Calculated properties

- Fe7Ge (I4/mmm): r2SCAN mean atomic volume 12 A^3/atom
- LuCu4Al8 (I4/mmm): r2SCAN density 5.58 g/cm^3, energy above the lowest-energy combination of other phases 3 meV atom⁻¹, atomization energy per atom 4.06 eV atom⁻¹, N(E_F) 0.26 per eV per atom
- SrPd5 (P6/mmm), (21-31) surface plane: r2SCAN+rVV10 surface energy γ 1.7 J/m^2
- TiVO3 (R-3), temperature: 300: HSE06 HSE06-BTE ratio of four-phonon to total scattering for heat-conducting modes at T = 300 K 3.5 %, thermal-conductivity-weighted median phonon mean free path at 300 K from HSE06 BTE calculations 59.8 nm
- CaNb2O4 (Pbcm): Boltzmann equation in the hybrid HSE06 fractional contribution of the wave-like channel to κ_ph at T = 300 K (BTE, HSE06 force constants) 1.43 %, κ_L,max/κ_L,min at 300 K (HSE06, BTE) 3.19, lattice thermal conductivity along the least conductive direction at 300 K (BTE, HSE06) 11.31 W/m·K, mean relative phonon linewidth at 300 K (HSE06) 0.5 %, directionally averaged HSE06 κ_L at 300 K 26.48 W/m·K
- Sc2BiSe (I4_1/amd): r2SCAN formation enthalpy -1.3 eV atom⁻¹
- MgSb2Te4 (R-3m): r2SCAN+rVV10 modulus of rigidity 20 GPa, E-modulus 49 GPa
- CuMgInTe3 (I-42d): r2SCAN mean atomic volume 31 A^3/atom
- Tl2MgF4 (I4/mmm): HSE06 calculated band-gap energy 4.7 eV
- NiNb3Se6 (P6322): r2SCAN formation enthalpy -0.9 eV atom⁻¹
- Fe6CoGe (R-3m), (11-20) surface: r2SCAN surface energy γ 2.2 J/m^2
- Ti2ZnIn (P4/mmm): r2SCAN bulk modulus 105 GPa